Computed values

r2SCAN+rVV10 with HSE06 band edges gives InSbS3 (001) with a Li2PdO2 (001) overlayer an E_v(Li2PdO2) - E_v(InSbS3) of 0.18 eV and an E_c(Li2PdO2) - E_c(InSbS3) of 1.27 eV.
r2SCAN+rVV10 with HSE06 band edges predicts that 4H SiC (10-10) with a Sr2Si (100) overlayer has an E_v(Sr2Si) - E_v(SiC) of 1.24 eV and an E_c(Sr2Si) - E_c(SiC) of -1.11 eV.